DFT results

DFT (LDA) predicts that tetragonal Sr2Pt3AuSn4 [No. 115] (remark: doubtful) has a DOS within ~0.2 eV of E_F of 0.419 states/eV per atom.
DFT-PBEsol predicts that hexagonal FeCoCd [No. 194] has a DOS within ~0.2 eV of E_F of 1.048 states/eV per atom, a spin polarization around the Fermi energy of -64.43 % and a largest atomic spin magnetic moment of 2.662 μB.
DFT (LDA) predicts that tetragonal YNi2P2 [No. 129] has a DOS within ~0.2 eV of E_F of 0.322 states/eV per atom.
OFR2 predicts that Au2Ag4Sn3 [P-1] has a DOS within ~0.2 eV of E_F of 0.329 states/eV per atom.
DFT-r2SCAN predicts that rhombohedral Ti2Mo2C3 [No. 166] has a DOS within ~0.2 eV of E_F of 0.524 states/eV per atom.
DFT-r2SCAN gives tetragonal Ir2GeB2 [No. 139] a DOS within ~0.2 eV of E_F of 0.335 states/eV per atom.
MS-PBEl predicts that tetragonal La2Pd2Sn [No. 127] has a DOS within ~0.2 eV of E_F of 0.560 states/eV per atom.
DFT (LDA) predicts that FeNi5 [Pmmm] has a DOS within ~0.2 eV of E_F of 1.179 states/eV per atom, a spin polarization around the Fermi energy of -69.13 % and a largest atomic spin magnetic moment of 2.631 μB.
TASK gives hexagonal V2MoS4Se2 [No. 187] a DOS within ~0.2 eV of E_F of 0.114 states/eV per atom, a spin polarization around the Fermi energy of 53.30 % and a largest atomic spin magnetic moment of 1.274 μB.
PBEsol+SOC predicts that HfTiAg [I4mm] has a DOS within ~0.2 eV of E_F of 0.532 states/eV per atom.
DFT (LDA) gives orthorhombic Ag7In [No. 47] (on the lattice of Ag7Al) a DOS within ~0.2 eV of E_F of 0.268 states/eV per atom.
WC predicts that NbCrMo4 [Cmmm] has a DOS within ~0.2 eV of E_F of 0.585 states/eV per atom.
DFT-PBEsol gives tetragonal Bi [No. 139] a DOS within ~0.2 eV of E_F of 0.639 states/eV per atom and an avg. Fermi velocity v_F of 13.78 10⁵ m/s.
DFT-r2SCAN gives Ti2Rh [I4/mmm] (-3% uniaxial strain along [001]) a DOS within ~0.2 eV of E_F of 0.461 states/eV per atom, an avg. Fermi velocity v_F of 4.140 10⁵ m/s, an E_strained − E_unstrained of 8.022 meV per atom and a uniaxial stress (tension positive) of -5.904 GPa.
rVV10 predicts that SnPbAs2 [R3m] has a DOS within ~0.2 eV of E_F of 0.552 states/eV per atom, an avg. Fermi velocity v_F of 6.756 10⁵ m/s, an elastic tensor component C11 of 63.26 GPa, an elastic tensor component C12 of 21.23 GPa, an elastic tensor component C13 of 23.37 GPa and an elastic tensor component C33 of 73.14 GPa.
DFT-r2SCAN predicts that orthorhombic RuWO5 [No. 38] (+1.5% biaxial strain in the (100) plane) has a DOS within ~0.2 eV of E_F of 0.227 states/eV per atom and an average in-plane normal stress (+ tensile, − compressive) of 7.102 GPa.
SG4 predicts that tetragonal CaYPd4Si2P2 [No. 99] (+3% uniaxial strain along [110], other dimensions held) has a DOS within ~0.2 eV of E_F of 0.422 states/eV per atom, an E_strained − E_unstrained of 7.515 meV per atom and a uniaxial stress (tension positive) of 4.809 GPa.
DFT-HSE06 gives tetragonal CaRuC [No. 129] (at 4.5 GPa) a DOS within ~0.2 eV of E_F of 0.240 states/eV per atom.
DFT-r2SCAN predicts that monoclinic Fe3Pt2Ni [No. 12] (at 6 GPa) has a DOS within ~0.2 eV of E_F of 0.544 states/eV per atom, a spin polarization around the Fermi energy of -49.45 % and a largest atomic spin magnetic moment of 3.143 μB.
rVV10 gives rhombohedral Sn3Te4 [No. 166] (+1.5% biaxial strain in the (0001) plane, other dimensions held) a DOS within ~0.2 eV of E_F of 0.353 states/eV per atom, an E_strained − E_unstrained of 3.950 meV per atom and an average in-plane normal stress (+ tensile, − compressive) of 1.177 GPa.
DFT-PBEsol predicts that BiNiO3 [R-3c] has a DOS within ~0.2 eV of E_F of 0.435 states/eV per atom.
rMS-RPBEl gives CuGaTe2 [Pm] (-0.8% biaxial strain in the (001) plane) a DOS within ~0.2 eV of E_F of 0.043 states/eV per atom.
DFT-r2SCAN predicts that tetragonal Sc2ZrCo3 [No. 123] (remark: doubtful) has a DOS within ~0.2 eV of E_F of 0.378 states/eV per atom, a spin polarization around the Fermi energy of 44.34 %, a Hill-averaged shear modulus G_H of 69.27 GPa, a VRH-averaged elastic modulus E of 172.2 GPa, an elastic tensor component C11 of 216.2 GPa and an elastic tensor component C12 of 63.10 GPa.
rev-vdW-DF2 predicts that rhombohedral Ge3Si3C4 [No. 160] (at 4 GPa) has a DOS within ~0.2 eV of E_F of 0.217 states/eV per atom.